Calculated properties

| compound | symmetry | system | functional | remark | formation energy [eV] |
|---|---|---|---|---|---|
| Sc3Rh4Ga | R-3m | neutral Ga vacancy, 32-atom cell, from the pure elements | DFT-r2SCAN | - | 3.08 |
| Ag4Zn2Al | Cmmm | neutral missing Ag atom (v_Ag) (10-fold site), 28-site supercell, all Δμ = 0 relative to the elemental phases | DFT-HSE06 | doubtful: it includes the strain energy of another functional's geometry | 0.64 |